Calculated properties

When the indium–gold complex (InSi–AuSi) in elemental silicon (charge +1, spin 1/2, about Cs symmetry, nucleus: Si with 4 Si at 2.35 to 2.36 Å, 3.76 Å from the atom with the most spin) is calculated with DD-PBE0 on HSE06 geometries (remark: the isotropic part lacks core polarization), the ²⁹Si isotropic hyperfine coupling constant is -8.49 MHz and the anisotropic part b of the silicon-29 hyperfine interaction (where A∥ = a + 2b) is -3.02 MHz. We ran DFT-HSE06 on near-interface In_Si in a-SiO₂/a-InGaZnO₄ (model 2) (5.7 Å into the amorphous SiO2 from interface 1, at a site bonded to 4 O) (remark: one site in one model) and found that its net spin moment of the cell at charge -1 is 0.00 μ_B, its nearest-neighbor distance of the In atom, to O, charge state -1 is 1.993 Å and its Q(In) from IAO analysis, charge state -1 is 1.38 e. We ran rev-vdW-DF2 on Al(CH3CH(CH2)CH3)3 adsorbed on Al/Cu-terminated η2-CuAl(001) (axes b < c < a) (remark: a pose with a barely broken bond is lower; some starts fell apart, so it may be short-lived) and found that its shortest Al–Cu bond length between adsorbate and surface is 2.49 Å, its shortest Al-Al bond length at the adsorbate/surface interface is 2.74 Å, its shortest C–Al bond length between adsorbate and surface is 2.19 Å, its maximum Al–C bond distance in the adsorbate is 2.25 Å and its longest C-C bond length in the adsorbate is 1.55 Å. When the nitrogen–nitrogen complex (NO–NO) in sinoite (disilicon dinitride oxide) (charge -1, spin 1/2, about Cs symmetry, nucleus: N with 3 Si at 1.72 to 1.73 Å, 2.76 Å from the atom with the most spin, mean of 2 alike) is calculated with DFT-HSE06 (remark: this charge is never the stable one), the a_iso(¹⁴N) is 1.58 MHz, the axial part b of the ¹⁴N hyperfine interaction (A∥ = a_iso + 2b) is 1.70 MHz, the ¹⁴N nuclear quadrupole coupling constant is -2.06 MHz, the electric field gradient asymmetry parameter is 0.08, the integrated spin magnetization in the atom's Voronoi volume is 0.026 electrons and the l = 0 projected spin population in the atom's PAW sphere is 0.001 electrons. We ran HSE06 on r²SCAN geometries on an O atom (bonded to 1 Ga and 2 Zn; to 1 Ga and 3 Zn without the defect; 2.81 Å from the defect) at an O vacancy holding one H (charge +1; as H on metal; the missing O was bonded to 1 Ga and 2 Zn; nearest metals Zn at 1.7 Å, Zn at 1.8 Å, Ga at 2.9 Å, Zn at 3.0 Å and Zn at 3.5 Å) in gallium zinc oxide (amorphous, 1 Ga per 5 Zn) (remark: such values missed their lab check; a learned potential made the glass) and found that its C_Q (e²qQ/h) of ¹⁷O is 5.60 MHz. When the reaction Cl* + H* → HCl(g) (recombinative desorption) at two bonded surface atoms (C-Cl and C-H) on otherwise H-terminated diamond (110) surface (1.07 nm² cell) is calculated with transition-state theory on HSE06-D3(BJ)//r²SCAN+rVV10 (remark: r2SCAN+rVV10 missed its lab check on barriers; a higher saddle may lie on the way; the products lie above the transition state; the saddle may be that of another motion), the log10(k/s⁻¹) at 700 °C is 4.6, the log10(k/s⁻¹) at 900 °C is 6.7 and the log10(k/s⁻¹) at 1100 °C is 8.2. We ran ωB97X-D3(BJ) on an intermediate of the gas-phase ligand exchange CuI + Al(CH3)2Cl → CuCl + Al(CH3)2I (singlet, with both the old and the new bonds) and found that its interatomic distance R(Cu-I) for the bond cleaved during the reaction is 2.43 Å, its Cu-I MBO (bond broken on reaction) is 0.81, its interatomic distance R(Al-Cl) for the bond cleaved during the reaction is 2.33 Å, its Al-Cl MBO (bond broken on reaction) is 0.58, its copper–chlorine distance for the bond that the reaction forms is 2.20 Å and its bond order (Mayer) of the Cu–Cl bond formed on going from reactants to products is 0.63. When Cl on C's site next to Sc on Si's site in 4H-SiC (P63mc) (4H polytype, charge -1, C1 symmetry, atom: the defect's Cl, with 3 Si and 1 Sc as neighbours) is calculated with RPBE at r²SCAN's lattice, the highest local vibrational mode (LVM) frequency with only this atom allowed to move is 348 cm^-1. When vanadium substituting for silicon in orthorhombic titanium monosilicide (Pnma) (rich limits set by the pure elements or spontaneous vacancies, ignoring other compounds) is calculated with RPBE on r²SCAN geometries (remark: not checked against measurements), the defect formation energy of dissolved V, Ti-rich chemical potentials, bulk V reference is 0.94 eV and the defect formation energy of dissolved V, Si-rich chemical potentials, bulk V reference is 2.41 eV. We ran DFT-r2SCAN on the titanium–silicon complex (TiSi–SiN) in beta-trisilicon tetranitride (charge +2, Cs symmetry, atom: the defect's Si, with 4 N as neighbours) (remark: the ground state's spin is unsure) and found that its maximum eigenvalue of the atom's 3×3 on-site Hessian block (all other atoms frozen) is 52.1 eV/Å², its on-site IFC (intermediate axis, other atoms fixed) is 35.1 eV/Å² and its smallest eigenvalue of the on-site force-constant matrix with all other atoms held fixed is 14.0 eV/Å². When a vacant titanium site (VTi) in tetragonal strontium titanium oxide (net spin 0 μB at charge -2 and 1 μB at charge -3, in a metastable form at charge -2) is calculated with DFT-HSE06 (remark: one charge is never the lowest (negative U); depends on the cell's size; may include a distortion of the host itself), the (−2/−3) thermodynamic transition level above the valence band edge is 1.53 eV and the (−2/−3) thermodynamic transition level below the conduction band edge is 1.82 eV. When *HCOOH → *COOH + *H on Mo(321) predosed with fluorine to 10.8 atoms nm⁻² (1.11 nm² cell) is calculated with harmonic transition-state theory on r²SCAN+rVV10//rev-vdW-DF2 (remark: the same calculation in rev-vdW-DF2 missed its lab check on clean surfaces' barriers; the layer rearranges into a higher form than its reference, and a lower one may exist), the log10 of the site-normalized backward rate constant in s⁻¹ at unit coverages, 300 °C is 6.8. When an N vacancy with added 2 F near the interface of Al2O3 on Al0.25Ga0.75N(0001) (1.5 Å into the Al0.25Ga0.75N from interface 1, the Ga face, (0001), of Al0.25Ga0.75N against Al2O3) is calculated with HISS (remark: one site in one model; the defect moves or rebonds away from this site; includes a wider rearrangement of the stack; not checked against measurements), the ΔE(passivation) with F₂ molecules as the source or sink of atoms, for ε_F at midgap in Al₀.₂₅Ga₀.₇₅N (negative values exothermic) is -7.44 eV and the passivation reaction energy (negative if exothermic) from 2 HF, releasing H2 (Fermi level at mid-gap of Al0.25Ga0.75N) is -1.36 eV. When O at the Ta Σ3 (111) symmetric tilt GB with [1-10] tilt axis (bcc) (one solute atom per 0.76 nm²) is calculated with RPBE (remark: the same calculation in r2SCAN missed its lab check), the min E_seg vs. interstitial solute in bulk Ta (E_seg < 0: segregation favored) is -0.57 eV. When MoCl adsorbed on the Si-terminated Mo₃Si(110) surface pre-covered by 5.9 O nm⁻² (1.35 nm² cell) is calculated with r²SCAN+rVV10//rev-vdW-DF2 (remark: the same calculation in rev-vdW-DF2 missed its lab check on clean surfaces), the formation energy referenced to solid Mo and gas-phase HCl and H₂ is -1.08 eV and the adsorption energy difference from the bare surface (positive if weaker) is -0.27 eV. We ran r²SCAN-D4/SMD//B3LYP-D4 on the aqueous reaction Br2 + GeH2(SiH3)2 → SiH3Br + GeH2Br(SiH3) (undissociated molecules at 1 mol/L in pure water, no explicit solvent) (remark: checked against only a few measurements) and found that its ΔG of reaction (25 °C) is -250.1 kJ mol⁻¹.